{"compound": "CeLiRbBr6", "space_group": "P-31c, no. 163", "method": "r2SCAN+rVV10", "hull distance [meV per atom]": 32, "crystal binding energy relative to isolated atoms [eV atom⁻¹]": 3.55, "mass per unit volume [g cm⁻³]": 3.66}
{"compound": "Au2Sb3", "space_group": "R-3m, no. 166", "method": "r2SCAN+rVV10", "R at λ = 450 nm [%]": 84, "R at λ = 550 nm [%]": 85, "R at λ = 633 nm [%]": 85, "R at λ = 650 nm [%]": 85}
{"compound": "ULaBa2O6", "space_group": "I4/m, no. 87", "method": "r2SCAN+U", "electron DOS mass mde [mₑ]": 5.4, "effective density of states in the conduction band at room temperature [cm^-3]": 3.1e+20, "CB1–CB2 separation within the CBM spin channel [eV]": 0.06, "mh* (DOS) [mₑ]": 34, "VB effective density of states at room temperature [cm^-3]": 4.9e+21, "energy separation to the next valence band of the same spin [eV]": 1.25}
{"compound": "IrCeSiH", "space_group": "P4/nmm, no. 129", "method": "r2SCAN meta-GGA", "first-neighbor distance r(Ir–Si) [Å]": 2.40, "first-neighbor distance r(Ce–H) [Å]": 2.41}
{"compound": "platinum ditelluride", "space_group": "P63mc, no. 186", "method": "r2SCAN+rVV10", "single-crystal elastic constant C11 [GPa]": 132, "single-crystal elastic constant C12 [GPa]": 57.0, "single-crystal elastic constant C13 [GPa]": 23.7, "single-crystal elastic constant C33 [GPa]": 41.5, "single-crystal elastic constant C44 [GPa]": 13.3}
{"compound": "UBa2Tl3Se6", "space_group": "C2/m, no. 12", "method": "r2SCAN+rVV10", "first-neighbor distance r(U–Se) [Å]": 2.76, "first-neighbor distance r(Tl–Se) [Å]": 3.17, "first-neighbor distance r(Ba–Se) [Å]": 3.23}
{"compound": "UK2TeO7", "space_group": "P21/c, no. 14", "method": "r2SCAN meta-GGA", "average Bader volume of K [Å³]": 19.5, "average Bader volume of U [Å³]": 14.7, "average Bader volume of Te [Å³]": 8.6, "average Bader volume of O [Å³]": 15.8}
{"compound": "AuCu3Hf2", "space_group": "P4mm, no. 99", "method": "r2SCAN meta-GGA", "Hf 5d PDOS per atom integrated over occupied states": 3.3, "hafnium 5d band centre (filled states only, Fermi level at zero) [eV]": -3.00, "Cu 3d PDOS per atom integrated over occupied states": 9.7, "copper 3d band centre (filled states only, Fermi level at zero) [eV]": -3.86, "Au 5d PDOS per atom integrated over occupied states": 9.5, "gold 5d band centre (filled states only, Fermi level at zero) [eV]": -5.98}
{"compound": "ZnCuFe", "space_group": "I4mm, no. 107", "method": "r2SCAN meta-GGA", "R at λ = 450 nm [%]": 48, "R at λ = 550 nm [%]": 50, "R at λ = 633 nm [%]": 63, "R at λ = 650 nm [%]": 65}
{"compound": "Ag2BrF2", "space_group": "Immm, no. 71", "method": "r2SCAN meta-GGA", "first-neighbor distance r(Ag–F) [Å]": 2.27, "first-neighbor distance r(Ag–Br) [Å]": 2.64}
{"compound": "SnNaRbF6", "space_group": "P-31c, no. 163", "method": "r2SCAN meta-GGA", "conduction-band effective mass [mₑ]": 0.74}
{"compound": "CsMgNpF6", "space_group": "Imma", "method": "r2SCAN shifted to the HSE06 gap", "real part of the refractive index for E ∥ a at 589 nm": 1.54, "RI at 589 nm (along b)": 1.52, "refractive index along the c axis at 589 nm": 1.50}